{"formula": "RbKCs2Se2", "sg": "P-4m2, no. 115", "xc": "MACE-MPA-0 (machine-learned potential)", "Hill-averaged shear modulus GH [GPa]": 10.35, "isotropic Young's modulus in the Voigt–Reuss–Hill (VRH) scheme [GPa]": 26.52, "elastic stiffness coefficient c11 [GPa]": 33.64, "elastic stiffness coefficient c12 [GPa]": 14.63, "elastic stiffness coefficient c13 [GPa]": 12.28, "elastic stiffness coefficient c33 [GPa]": 36.17}